Calculations on the (100) facet of Ga3Ni2Ac [Cmcm] with RPBE yield an energy of CH4's fragments side by side in RPBE of 0.50 eV.
Calculations on the hydrogen interstitial (H_i) in spinel cadmium thioaluminate with r²SCAN, against HSE06's band edges yield an interstitial hydrogen's donor level below the conduction-band bottom of 1.12 eV and a defect's deepest level, from the nearer band edge of 1.12 eV.
With r²SCAN+rVV10, we obtain for the (100) facet of magnesium gallium selenide [P-42m] a semilocal ionisation energy of 7.14 eV and a semilocal electron affinity of 5.28 eV.
Calculations on the (10-17) surface of 6R-PbI2 [R-3m] with r²SCAN+rVV10 yield a surface energy of 0.20 J/m2.
Calculations on RhTiBa [P4/nmm] with DFT-r2SCAN yield a volume of 30.2 Å³/atom.
Calculations on Ag2BaGeS4 [I-42m] with DFT-r2SCAN yield a density of 4.85 g/cm³, an energy above competing phases of -33 meV/atom and a cohesive energy of 3.87 eV/atom. When it is measured, the density is 4.93 g/cm³ (tetragonal, calculated from X-ray cell).
Calculations on Pt2CsP2 [I4/mmm] with r²SCAN+rVV10 yield a density of 8.14 g/cm³, a cohesive energy of 4.57 eV/atom and a states at Fermi level of 0.41 per eV per atom.
Calculations on EuScF5 [Immm] with DFT-r2SCAN yield a volume of 17.5 Å³/atom.
Calculations on RhErGe [Pnma] with DFT-r2SCAN yield a formation energy of -1.08 eV/atom.
With DFT-HSE06, we obtain for CeBaAs2 [R-3m] a calculated band gap of 0.94 eV.
With DFT-r2SCAN, we obtain for RbTaAs2O8 [P-3] a formation energy of -2.00 eV/atom.
With r²SCAN+rVV10, we obtain for the (011) facet of In2BaTe4 [Cccm] an ionization potential of 5.76 eV.
Calculations on SnRh5Ru2 [P4/mmm] with DFT-r2SCAN yield a density of 12.08 g/cm³, an energy above competing phases of 25 meV/atom, a cohesive energy of 5.51 eV/atom and a states at Fermi level of 0.77 per eV per atom.
With DFT-r2SCAN, we obtain for the (021) surface of LaPtGe [Pmmn] a work function of 2.71 eV.
With r²SCAN+rVV10, against HSE06's band edges, we obtain for an indium-for-tin substitution (In_Sn) in SnThI6 [P21/m] a defect's donor level, below the conduction-band bottom of 1.92 eV, a defect's acceptor level, above the valence-band top of 1.05 eV and a defect's deepest level, from the nearer band edge of 1.05 eV.
With DFT-r2SCAN, we obtain for A15 Mo3Al [Pm-3n] a volume of 15.1 Å³/atom.
With our DFT code (PBE), we obtain for Pd3Sn/Ir(111) at +1.5% strain, 110 °C a lowest exchange energy with the second layer of 0.94 eV, a M-CO stretch of atop CO of 420 cm⁻¹ and a C-O stretch of atop CO of 2054 cm⁻¹.
Calculations on Sn2Pb5Te8 [P-3m1] with DFT-r2SCAN yield a magnetic moment of 0.00 μB/atom.
With PBEsol with the dimer method, we obtain for the Tl recoil in GaAs under +1.5% strain a barrier against return of 0.105 eV.
Calculations on MoTiGeC [P3m1] with DFT-r2SCAN yield a density of 7.12 g/cm³, an energy above competing phases of 196 meV/atom, a cohesive energy of 5.83 eV/atom and a states at Fermi level of 0.77 per eV per atom.
Calculations on Al-doped 4H-SiC (N_Al = 10^18.9 cm⁻³, T_growth = 2200 °C, anion share = 0.8) with VASP (PBEsol with hybrid band edges) (remark: in holes, at the solubility limit) yield a log10 of the doping limit per cm³ of 17.88.
With DFT-r2SCAN, we obtain for NdTcSi [Pnma] a volume of 19.2 Å³/atom.
With r²SCAN+rVV10, we obtain for ZrPtS4 [P-3m1] a formation energy of -1.11 eV/atom.
Calculations on CdPtSb [F-43m] with DFT-r2SCAN yield a density of 10.78 g/cm³, an energy above competing phases of 36 meV/atom, a cohesive energy of 3.51 eV/atom and a states at Fermi level of 0.35 per eV per atom.